At the PBEsol level, Hg3Zn2STe4 [Cm] shows a lowest zone-center optical phonon frequency (negative if imaginary) of 19.30 cm-1.
According to r²SCAN, Cd₂Au₂YMg [P3̄m1, No. 164] (+1.5% biaxial strain in the (0001) plane, other dimensions held) has a lowest zone-center optical phonon frequency (negative if imaginary) of 42.58 cm-1.
According to PBEsol, scheelite NbLaO₄ (+0.8% biaxial strain in the (001) plane) has a lowest zone-center optical phonon frequency (negative if imaginary) of 85.05 cm-1, an average electronic part of the relative permittivity of 4.756, a mean long-wavelength refractive index of 2.181 and a signed birefringence (nε − nω) of -0.056. In the lab, unstrained NbLaO4 (C2/c) shows a refractive index of 2.087 (at 589 nm, least principal value).
At the MACE-MPA-0 (machine-learned potential) level, NbAl₂LiO₆ [R3, No. 146] shows a lowest zone-center optical phonon frequency (negative if imaginary) of 202.6 cm-1.
According to GFN1-xTB (tight binding), PbSi₅C₆ [P4̄m2, No. 115] has a lowest zone-center optical phonon frequency (negative if imaginary) of 96.82 cm-1.
According to HSE06, InCrO2 [R-3m] has a lowest zone-center optical phonon frequency (negative if imaginary) of 68.62 cm-1.
According to rVV10, Bi₂Cl₂I₃Br [P1, No. 1] has a lowest zone-center optical phonon frequency (negative if imaginary) of 31.27 cm-1.
At the SG4 level, AlP [P4₂/mnm, No. 136] (-3% biaxial strain in the (100) plane) shows a lowest zone-center optical phonon frequency (negative if imaginary) of 57.72 cm-1, an average electronic part of the relative permittivity of 8.535 and a mean long-wavelength refractive index of 2.921. Experimentally, unstrained AlP (F-43m) has an electronic permittivity of 7.54. Experimentally, unstrained AlP (zincblende, F-43m) has a refractive index of 3 (298 K).
At the r²SCAN level, PtMo₂Ti₃ [P4/mmm, No. 123] (at 4 GPa) shows a lowest zone-center optical phonon frequency (negative if imaginary) of 67.66 cm-1.
At the MACE-MPA-0 (machine-learned potential) level, AuTi₃N₂ [P6₃/mmc, No. 194] shows a lowest zone-center optical phonon frequency (negative if imaginary) of 42.91 cm-1.
At the HSEsol level, AuSrSi [P6̄m2, No. 187] shows a lowest zone-center optical phonon frequency (negative if imaginary) of 102.6 cm-1.
According to LDA, AuAg2In [Pmmm] has a lowest zone-center optical phonon frequency (negative if imaginary) of 86.65 cm-1.